We ran rev-vdW-DF2 on Bi₆Cu₃S₁₀I (#62) and found that its theoretical smallest valence-to-conduction band separation at the same k-point is 0.57 eV. We ran HSE06 hybrid DFT on Na₂SO₃ (#147) and found that its theoretical smallest valence-to-conduction band separation at the same k-point is 6.72 eV. We ran DD-r2SCANH with spin-orbit coupling on Cs₂Cd₃Te₄ (#72) (after r2SCAN+rVV10 structural relaxation) and found that its theoretical smallest valence-to-conduction band separation at the same k-point is 2.84 eV. In experiments on it, the band gap is 2.45 eV (direct). When beta-K2SO4-type Ba₂SiO₄ (r2SCAN-optimized structure) is calculated with G₀W₀@PBE, the theoretical smallest valence-to-conduction band separation at the same k-point is 7.19 eV.